Calculated properties

Q: What does PBEsol on HSE06 geometries give for a complex of zirconium-site aluminum and interstitial hydrogen in baddeleyite (zirconium(IV) oxide) (charge +1, spin 1/2, about C1 symmetry, nucleus: O with 3 Zr at 2.05 to 2.17 Å, 2.67 Å from the atom with the most spin) (remark: a lower, rearranged state exists)?
A: The isotropic ¹⁷O hyperfine coupling a is -6.51 MHz, the axial ¹⁷O hyperfine coupling b (A∥ = a + 2b) is -14.9 MHz, the quadrupole coupling eQVzz/h of ¹⁷O is -1.15 MHz and the net spin on the atom (in its Voronoi cell) is 0.096 electrons.

Task: estimate the rev-vdW-DF2 on r2SCAN+rVV10 geometries result for one Re atom on free-standing monolayer 1H-MoSe2 with two Se vacancies, one in each face and as close as they can be (remark: the same calculation in r2SCAN+rVV10 missed its lab check).
Answer: binding energy (at its deepest site, against the free atom, positive if bound) 5.17 eV, energy relative to the free atom (at the transition state for passing through) -3.92 eV, energy relative to an adatom on the pristine sheet (at its deepest site) -3.77 eV and energy relative to an adatom on the pristine sheet (at the transition state for passing through) -2.52 eV

Task: estimate the HSE06 on r2SCAN geometries result for an O atom (bonded to 3 In and 1 Ga; 2.51 Å from the defect) at an O vacancy with one H 2.3 Å away (charge -1; as H on metal; the missing O was bonded to 1 In, 2 Ga and 1 Zn; the metals nearest to the vacant site are Ga at 1.6 Å, In at 1.7 Å, Ga at 2.5 Å, Zn at 2.6 Å and In at 3.7 Å) in amorphous In-Ga-Zn oxide (In:Ga:Zn = 1:2:1) (remark: such values missed their lab check; a learned potential made the glass; metals trap two of the electrons, and in HSE06 such forms are almost never as stable as charge +1).
Answer: quadrupole coupling C_Q of ¹⁷O 3.24 MHz

Task: estimate the HSE06 hybrid DFT result for a complex of silicon-site germanium and interstitial fluorine in alpha-quartz silicon(IV) oxide (in its lowest form at each charge) (remark: not checked against measurements).
Answer: relaxation volume (charge -1, Fermi level at the valence band top) 26.7 Å³, relaxation volume (charge -1, Fermi level at the conduction band bottom) 9.9 Å³, slope of the formation energy with tensile biaxial strain in the (001) plane (charge -1, Fermi level at the valence band top) -133 meV/%, slope of the formation energy with tensile strain under uniaxial stress along [100] (charge -1, Fermi level at the valence band top, minimum over orientations) -74 meV/% and slope of the formation energy with tensile strain under uniaxial stress along [100] (charge -1, Fermi level at the valence band top, maximum over orientations) -46 meV/%

Q: What does GGA-PBEsol give for Th diffusion along the coincidence interface of Ir(111) with Ta-terminated WC-type TaN(0001) (matched at 16:13 surface cells, rotated by 13.9°, TaN strained by 2.7% and 2.7%) (remark: the same calculation in r2SCAN missed its lab check; an idealized interface)?
A: The segregation energy from its most stable site in bulk Ir (negative if bound) is -0.68 eV.

Task: estimate the HSE06 hybrid DFT result for free-standing 1T-SnSe2 monolayer with Si at the Se site (remark: the same atoms are lower as another defect; a lower bound, as the guest's own compounds aren't counted; not checked against measurements).
Answer: formation energy when neutral (Sn-rich, with Si from diamond-structure Si) 1.83 eV and formation energy when neutral (Se-rich, with Si from diamond-structure Si) 2.43 eV

Q: What does LAK on r2SCAN geometries give for an O atom (bonded to 1 In and 2 Ga; 2.85 Å from the defect) at an O vacancy (charge +2; the missing O was bonded to 1 In and 2 Ga; nearest metals Ga at 2.6 Å, In at 2.7 Å, In at 2.9 Å, Ga at 2.9 Å and Ga at 3.5 Å) in amorphous In-Ga oxide (In:Ga = 2:1) (remark: such values missed their lab check; a learned potential made the glass; includes a lasting rearrangement of the glass)?
A: The quadrupole coupling C_Q of ¹⁷O is 5.35 MHz.

Task: estimate the RPBE//r2SCAN+rVV10 result for the etch step *Ta + *OH + HF(g) → *Ta-F + H2O(g) (HF turning OH into H2O) on amorphous Ta2O5 slab terminated with OH at an areal density of 4.7 nm⁻² (at a site with one Ta that starts bonded to O at 1.90, O at 1.90, O at 1.90, O at 2.04, O at 2.09 and O at 2.10 Å, 1.27 nm² cell) (remark: not checked against measurements; one patch of a glass that a learned potential made; the surface is metastable, as it has a lower form).
Answer: reaction energy (from the separated reactants to the separated products) 0.37 eV, reaction energy (from the separated reactants to the separated products, at the best site found) -0.61 eV and reaction energy (from the separated reactants to the adsorbed products, before desorption) -0.20 eV

Q: What does r2SCAN meta-GGA give for a Zn atom (bonded to 4 O; 3.92 Å from the defect) (the higher in shift of 2 such) at an O vacancy holding one H (charge +1; as H on metal; the missing O was bonded to 1 Ga and 3 Zn; nearest metals Zn at 1.9 Å, Zn at 1.9 Å, Ga at 2.4 Å, Zn at 3.0 Å and Ga at 3.4 Å) in amorphous phase of In-Ga-Zn-O with 1:3:2 cation stoichiometry (remark: not checked against measurements; a learned potential made the glass; without the cell's charged background, about 0.2 eV higher per unit of positive charge; with the core hole its sign may differ)?
A: The initial-state Zn 1s binding-energy shift (relative to its element's mean in the defect-free film) is -0.15 eV and the initial-state Zn 1s binding-energy shift (relative to the same atom without the defect) is -0.03 eV.

Q: What does ωB97M-V//ωB97X-D3(BJ) give for the gas-phase ion-pair formation e⁻ + As(NEtMe)2(OH) → As(NEtMe)2⁺ + OH⁻ + e⁻ (remark: not checked against measurements)?
A: The thermochemical threshold energy at 0 K is 7.68 eV.

Q: What does transition-state theory with Eckart tunneling on CCSD(T)//ωB97X-D3(BJ) give for RuO4 + GeH4 → RuO2(GeH3O)(OH) (addition, gas phase) (remark: not checked against measurements; may be far slower at low pressure; its basis overbinds saddles with such heavy atoms, so the barrier is probably too low)?
A: The log10 of the rate constant in cm³ molecule⁻¹ s⁻¹ (100 °C, high-pressure limit) is -16.3, the log10 of the rate constant in cm³ molecule⁻¹ s⁻¹ (200 °C, high-pressure limit) is -15.5, the log10 of the rate constant in cm³ molecule⁻¹ s⁻¹ (300 °C, high-pressure limit) is -14.9 and the log10 of the rate constant in cm³ molecule⁻¹ s⁻¹ (400 °C, high-pressure limit) is -14.4.

Q: What does B3LYP-D4/C-PCM give for the first transition state in the aqueous cleavage of the Si-O bond of Si(OH)3-OH by HF2⁻ (4 further explicit waters, etchant at 1 mol/L, associative path; at this point: Si-F forms and H transfer)?
A: The Si-O distance (bond to the leaving group) is 1.660 Å, the magnitude of the imaginary frequency is 188 cm-1, the Si-F distance (forming bond) is 2.197 Å and the angle between the forming bond and the bond to the leaving group is 84 degrees.

Task: estimate the HSE06 on r2SCAN geometries result for the recoil ejection of HF from the surface of initially bare amorphous HfO2, then modified (added HF: 10.0 per nm²) (kick along the outward normal to the group HF as a whole, which has 1 F-Hf bond to the surface and whose F lies 1.84 Å below the highest atom, 1.19 nm² cell at 0 K) (remark: not checked against measurements; a learned potential made the glass).
Answer: frozen-atom removal energy (to take neutral HF far away with every atom frozen) 1.49 eV

Task: estimate the LC-ωPBE-D3(BJ)/SMD//B3LYP-D4 result for the silicon nitride wet-etch step in which aqueous HF with H3PO4 breaks the Si-N bond of the model cluster Si(NH2)2(OH)-N(SiH3)2 (3 further explicit waters, etchant at 1 mol/L, its parts already together, associative path) (remark: this method missed its lab check).
Answer: Gibbs energy of the seventh transition state relative to the separated reactants (Si-N breaks, 25 °C) -57.2 kJ/mol and Gibbs energy of the product complex relative to the separated reactants (25 °C) -101.9 kJ/mol

Task: estimate the r2SCAN+rVV10 result for a C atom (in C16H41HfN4; bonded to 3 H and C; one of 8 alike) of reacted Hf(NEt2)4 (turned into C16H41HfN4 (with H from the slab, on O)) on (2×1)-reconstructed Si(100) surface with one Si–OH and one Si–H per dimer, all Si–OH on the same side of the row (coverage 0.42 per nm²) (remark: the surface is metastable, as it has a lower form; other products may be lower).
Answer: bond length C-H 1.09 Å, bond length C-C 1.53 Å and height above the adsorbate-free surface's top heavy atom 5.2 Å

Task: estimate the r2SCAN meta-GGA result for Ag on Zn's site next to interstitial Li in wurtzite ZnO (space group P63mc) (charge 0, Cs symmetry, local vibrational mode: the 4th highest of 6, in a phonon gap).
Answer: angle of the motion from the c axis (for the defect's Li) 1 degrees

Q: What does binary-encounter-Bethe (BEB) theory on G0W0 levels//ωB97X-D3(BJ) give for gaseous GeCl3(OAc) (name: (acetato)trichlorogermane) (remark: not checked against measurements)?
A: The electron-impact ionization rate coefficient (Maxwellian electrons, kT = 2 eV) is 2.4e-16 m³/s, the electron-impact ionization rate coefficient (Maxwellian electrons, kT = 3 eV) is 2.6e-15 m³/s, the electron-impact ionization rate coefficient (Maxwellian electrons, kT = 5 eV) is 2.1e-14 m³/s and the electron-impact ionization rate coefficient (Maxwellian electrons, kT = 10 eV) is 1.3e-13 m³/s.

Q: What does r2SCAN meta-GGA give for Re on Ga's site in zinc-blende GaAs (space group F-43m) (charge 0) (remark: such values missed their lab check; one k-point can split like atoms by about 0.3 eV)?
A: The initial-state As 3d binding-energy shift from the perfect crystal (mean over 4 atoms 2.4 Å from the defect's centre) is -0.01 eV.

Q: What does RPBE//rev-vdW-DF2 give for the reaction Al(CH3)3* → Al(CH3)2* + CH3* on Al-terminated RuAl(100) precovered with 2.5 (EtCp) per nm² (1.61 nm² cell) (remark: this method puts whole depositions too far uphill; the layer rearranges into a higher form than its reference, and a lower one may exist; an adsorbed state may be short-lived; the search may have missed a lower arrangement of the layer)?
A: The reaction energy (each species adsorbed separately) is 1.80 eV.

Q: What does harmonic transition-state theory on optB88-vdW//rev-vdW-DF2 give for hfac ligand transfer from BH2OC(CF3)(CHC(CF3)(O))* to the Rh(100) surface to give BH2* (hfac: hexafluoroacetylacetonate) (remark: the same calculation in rev-vdW-DF2 missed its lab check on barriers; a lower, chelated state may have been missed)?
A: The log10 of the forward rate constant in s⁻¹ (200 °C) is 6.1, the log10 of the forward rate constant in s⁻¹ (300 °C) is 7.3 and the log10 of the forward rate constant in s⁻¹ (400 °C) is 8.1.

Task: estimate the r2SCAN meta-GGA result for a complex of aluminum-site boron and a missing nitrogen atom in AlN (aluminium nitride) (net spin 1 μB at charge -2 and 0 μB at charge -3, in a metastable form at charge -2) (remark: it has rearranged away from the named sites; one charge is never the lowest (negative U); the same atoms are lower as another defect; such energies were too low in their lab check).
Answer: vertical photoionization energy (electron release from charge -3) 1.33 eV and vertical emission energy if radiative (hole capture at charge -3) 3.57 eV

Q: What does r2SCAN meta-GGA give for Ge diffusing along the Rh(111)/TiN(111) CSL interface (Ti termination) (matched at 16:13 surface cells, rotated by 13.9°, TiN strained by -0.4% and -0.4%) (remark: this method missed its lab check; an idealized interface; metastable, as the host can rebuild around the defect)?
A: The activation energy including any defect formation (along [-101]) is 2.80 eV, the activation energy including any defect formation (along [1-21]) is 2.80 eV, the activation energy in the easiest direction minus the bulk's is -0.28 eV and the activation energy in the easiest direction minus the bulk's, plus the segregation energy is -0.36 eV.

Task: estimate the rev-vdW-DF2 result for an ordered monolayer of the thiol C6HF5S (R-SH → RS* + H*, R = pentafluorophenyl, H* on a surface anion) on anatase-type TiO2 with a clean exposed (101) plane (3.45 molecules per nm², 2 per cell) (remark: this kind of calculation missed its lab check).
Answer: monolayer thickness (from the uncoated surface's top atom to the molecules', not counting H) 6.0 Å

Task: estimate the r2SCAN meta-GGA result for an In atom (bonded to 6 O; 2.66 Å from the defect) at interstitial H (charge +1; as a hydroxyl; nearest metals In at 2.6 Å, Zn at 2.6 Å, In at 2.6 Å, In at 2.7 Å and In at 3.2 Å) in a-InZnO (In:Zn = 1:1) (remark: not checked against measurements; a learned potential made the glass; without the cell's charged background, about 0.2 eV higher per unit of positive charge; with the core hole its sign may differ).
Answer: initial-state In 1s binding-energy shift (relative to its element's mean in the defect-free film) -0.10 eV and initial-state In 1s binding-energy shift (relative to the same atom without the defect) 0.03 eV